Simulation summary

A neutral Te atom on As's site in clean GaAs(110) (1.35 nm² cell) was studied in HSE06-D3(BJ)//r2SCAN+rVV10 (remark: r2SCAN+rVV10 missed its lab check; its electronic state is in doubt; may include the trapping of the dopant's carrier), where its segregation energy from the sixth atomic layer to the top atomic layer (negative if favourable) equals -1.07 eV, its segregation energy from the sixth atomic layer to the second atomic layer (negative if favourable) equals -0.39 eV, its segregation energy from the sixth atomic layer to the third atomic layer (negative if favourable) equals -0.37 eV and its segregation energy from the sixth atomic layer to the fourth atomic layer (negative if favourable) equals -0.22 eV.

Within RPBE//r2SCAN+rVV10, a neutral Si atom on In's site in clean InP(110) (1.47 nm² cell) (remark: r2SCAN+rVV10 missed its lab check; may include the trapping of the dopant's carrier) is found to have a segregation energy from the sixth atomic layer to the top atomic layer (negative if favourable) of -0.58 eV, a segregation energy from the sixth atomic layer to the second atomic layer (negative if favourable) of -0.55 eV, a segregation energy from the sixth atomic layer to the third atomic layer (negative if favourable) of -0.40 eV and a segregation energy from the sixth atomic layer to the fourth atomic layer (negative if favourable) of -0.03 eV.

Within r2SCAN+rVV10, a neutral S atom on Ge's site in Ge(110)-H surface (cell cross-section 1.36 nm² parallel to the surface) (remark: this method missed its lab check; includes a rearrangement of the surface) is found to have a segregation energy from the sixth atomic layer to the top atomic layer (negative if favourable) of -0.94 eV, a segregation energy from the sixth atomic layer to the second atomic layer (negative if favourable) of -0.45 eV and a segregation energy from the sixth atomic layer to the third atomic layer (negative if favourable) of -0.08 eV.

A neutral Ga atom on Ge's site in Ge(110)-H surface (cell cross-section 1.36 nm² parallel to the surface) was studied in HSE06-D3(BJ)//r2SCAN+rVV10 (remark: r2SCAN+rVV10 missed its lab check), where its segregation energy from the sixth atomic layer to the top atomic layer (negative if favourable) equals 0.32 eV, its segregation energy from the sixth atomic layer to the second atomic layer (negative if favourable) equals 0.10 eV, its segregation energy from the sixth atomic layer to the third atomic layer (negative if favourable) equals 0.04 eV, its segregation energy from the sixth atomic layer to the fourth atomic layer (negative if favourable) equals 0.00 eV and its segregation energy from the sixth atomic layer to the top atomic layer, with that site's H gone to the gas as ½ H2 (negative if favourable) equals -0.07 eV.

Within rev-vdW-DF2//r2SCAN+rVV10, a neutral Al atom on Ga's site in clean GaAs(110), strained by +3.0% in its plane (1.44 nm² cell) (remark: r2SCAN+rVV10 missed its lab check) is found to have a segregation energy from the sixth atomic layer to the top atomic layer (negative if favourable) of 0.23 eV, a segregation energy from the sixth atomic layer to the second atomic layer (negative if favourable) of -0.01 eV, a segregation energy from the sixth atomic layer to the third atomic layer (negative if favourable) of 0.01 eV and a segregation energy from the sixth atomic layer to the fourth atomic layer (negative if favourable) of 0.00 eV.

Within r2SCAN+rVV10, a neutral Ga atom on Si's site in H-covered Si(110) (1.25 nm² cell) (remark: this method missed its lab check) is found to have a segregation energy from the sixth atomic layer to the top atomic layer (negative if favourable) of 0.41 eV, a segregation energy from the sixth atomic layer to the second atomic layer (negative if favourable) of 0.08 eV, a segregation energy from the sixth atomic layer to the third atomic layer (negative if favourable) of 0.03 eV, a segregation energy from the sixth atomic layer to the fourth atomic layer (negative if favourable) of 0.00 eV and a segregation energy from the sixth atomic layer to the top atomic layer, with that site's H gone to the gas as ½ H2 (negative if favourable) of -0.13 eV.

Within r2SCAN+rVV10, a neutral Sn atom on Al's site in unpassivated clean AlAs(110) surface (cell cross-section 1.36 nm² parallel to the surface) (remark: this method missed its lab check) is found to have a segregation energy from the sixth atomic layer to the top atomic layer (negative if favourable) of -1.17 eV, a segregation energy from the sixth atomic layer to the second atomic layer (negative if favourable) of -0.41 eV, a segregation energy from the sixth atomic layer to the third atomic layer (negative if favourable) of -0.32 eV and a segregation energy from the sixth atomic layer to the fourth atomic layer (negative if favourable) of -0.22 eV.

A neutral Al atom on Ga's site in unpassivated clean GaSb(110) surface (cell cross-section 1.58 nm² parallel to the surface) was studied in HSE06-D3(BJ)//r2SCAN+rVV10 (remark: r2SCAN+rVV10 missed its lab check), where its segregation energy from the sixth atomic layer to the top atomic layer (negative if favourable) equals 0.17 eV, its segregation energy from the sixth atomic layer to the second atomic layer (negative if favourable) equals -0.04 eV, its segregation energy from the sixth atomic layer to the third atomic layer (negative if favourable) equals 0.00 eV and its segregation energy from the sixth atomic layer to the fourth atomic layer (negative if favourable) equals 0.00 eV.